First-principles data

formula & symmetry & system & theory & remark & result & measured \\
\hline
ordered In$_{0.5}$Ga$_{0.5}$AlO$_{3}$ & R3 & - & MACE-MPA-0 (machine-learned potential) & - & formation energy -2.5 eV per atom & - \\
InNPSc & P3m1 & (0001) biaxial strain, ε = +0.75% & DFT-PBE & - & lattice parameter a 3.865 angstrom; length of lattice vector c 6.191 angstrom; density 4.246 g/cm3; mean nearest-neighbor separation 2.286 angstrom; minimum distance from N to its nearest neighbors 2.212 angstrom; longest N–X distance (X = first-shell neighbor) 2.250 angstrom & - \\
ordered In$_{0.5}$Ga$_{0.5}$Se$_{0.5}$Te$_{0.5}$ & - & two-dimensional structure & DFT-PBEsol & doubtful & valence band maximum below the vacuum level 5.5 eV & - \\
BaO$_{6}$PbZr$_{2}$ & Pmm2 & - & DFT-PBEsol & - & lowest zone-centre optic mode frequency (negative when imaginary) 43.35 cm-1; average high-frequency dielectric constant 5.477; direction-averaged n(0) 2.340 & - \\
ferroelectric LN & R3c & biaxially strained by +1.5% in the (0001) plane, cell otherwise fixed & hybrid DFT (HSE06) & - & calculated E$_{g}$^dir 4.897 eV & unstrained LiNbO3 (R3c): smallest direct gap = 4.0 eV (single crystal, 298 K, direct transition) \\
cubic perovskite strontium hafnium oxide & - & at p = 8 GPa & WC & doubtful & hole conductivity effective mass (directional harmonic mean) 1.253 m_0 & - \\
anatase-type stannic oxide & - & uniaxial [001] strain of +2% & PBE+D3 & - & strain energy 2.037 meV atom⁻¹; uniaxial stress (+ tensile, − compressive) 2.420 GPa & - \\
BiSbSeTe$_{2}$ & - & two-dimensional structure, uniaxial ΔL/L$_{0}$ = +0.8% along the in-plane direction orthogonal to a shortest lattice vector & DFT-PBE & - & CBM effective mass 0.10 m_0 & - \\
MoSe$_{4}$Sn & - & two-dimensional structure, constrained to the VSnSe$_{4}$ lattice & DFT-PBEsol & - & work function 5.1 eV & - \\
AgF$_{4}$Fe & Cmmm & uniaxial [100] strain of -0.5% & DFT-PBEsol & - & lattice parameter a 7.269 angstrom; cell parameter along the b axis 7.408 angstrom; length of lattice vector c 3.134 angstrom; density 4.717 g/cm3; mean nearest-neighbor separation 2.006 angstrom; minimum distance from Fe to its nearest neighbors 1.885 angstrom & - \\
CrZrCN & P4/mmm & - & PET-OMat-S (machine-learned potential) & not the ground state & formation energy -0.6 eV per atom & - \\
MoHfSe5 & #107 & at 1 GPa & DFT-PBEsol & - & lattice parameter a 6.705 angstrom; length of lattice vector c 12.03 angstrom; density 4.112 g/cm3; mean nearest-neighbor separation 2.381 angstrom; minimum distance from Se to its nearest neighbors 2.319 angstrom; longest Se–X distance (X = first-shell neighbor) 2.509 angstrom & - \\